Computed values

* otherwise H-covered Si(111), reaction Cl* + H* → HCl(g) (recombinative desorption) at two neighbouring top atoms (Si-Cl and Si-H), 1.15 nm² cell: transition-state theory on RPBE//r2SCAN+rVV10 (remark: r2SCAN+rVV10 missed its lab check on barriers; the saddle may be that of another motion) log10 of the rate constant of crossing the barrier in s⁻¹ (400 °C) -7.3, log10 of the rate constant of crossing the barrier in s⁻¹ (600 °C) -2.3, log10 of the rate constant of crossing the barrier in s⁻¹ (800 °C) 0.9, log10 of the rate constant of crossing the barrier in s⁻¹ (1000 °C) 3.0